Computed values

IrCo$_{3}$ (space group P6$_{3}$/mmc), (0001)-oriented surface, 8.2 Å thick film
functional: r2SCAN+rVV10
density of states within about 0.2 eV of the Fermi energy: 0.557 states/eV per atom
spin polarization near E$_{F}$: -57.53 %
largest local spin magnetic moment μ$_{spin}$: 2.043 Bohr magnetons

1T-chromium ditelluride (space group P-3m1)
functional: RPBE
density of states within about 0.2 eV of the Fermi energy: 0.484 states/eV per atom
average Fermi velocity: 5.440 10⁵ m/s
spin polarization near E$_{F}$: 46.13 %
largest local spin magnetic moment μ$_{spin}$: 2.580 Bohr magnetons

MoHfN$_{2}$ (space group P-6m2)
functional: PBE
density of states within about 0.2 eV of the Fermi energy: 0.279 states/eV per atom
average Fermi velocity: 2.341 10⁵ m/s
arithmetic mean of the Voigt and Reuss shear moduli: 181.5 GPa
aggregate Young's modulus Y (VRH): 450.2 GPa
second-order elastic constant C$_{11}$: 513.8 GPa
second-order elastic constant C$_{12}$: 166.3 GPa

TaZrCN (space group R3m), (11-20)-oriented surface, 9.6 Å thick film
functional: PBEsol
density of states within about 0.2 eV of the Fermi energy: 0.296 states/eV per atom

RuSc, (110) film, approximately 9 Å thick
functional: PBE
density of states within about 0.2 eV of the Fermi energy: 0.932 states/eV per atom

AlIn$_{2}$P$_{2}$Sb (space group I4mm)
functional: rev-vdW-DF2
density of states within about 0.2 eV of the Fermi energy: 0.349 states/eV per atom

fcc ruthenium metal
functional: optB88-vdW
density of states within about 0.2 eV of the Fermi energy: 1.125 states/eV per atom
average Fermi velocity: 6.696 10⁵ m/s

MnP-type zirconium monotelluride (space group Pnma), (001)-oriented surface, 14.0 Å thick film
functional: PBEsol
density of states within about 0.2 eV of the Fermi energy: 0.831 states/eV per atom